Simulation summary

According to r²SCAN, an O atom (bonded to 1 In and 2 Zn; 3.07 Å from the defect) at interstitial H (charge -1; as H on metal; nearest metals Zn at 1.6 Å, Zn at 2.0 Å, Zn at 2.6 Å, Ga at 3.1 Å and Ga at 3.2 Å) in low-density amorphous InGaZnO$_4$ (5.53 g/cm³) (remark: not checked against measurements; a learned potential made the glass; usually not the lowest form at this charge; without the cell's charged background, about 0.2 eV higher per unit of positive charge; with the core hole its sign may differ) has an initial-state O 1s core-level shift (CLS) from the mean O binding energy in the defect-free film of -0.57 eV and an initial-state oxygen 1s core-electron binding energy minus that of the same atom without the defect of -0.62 eV.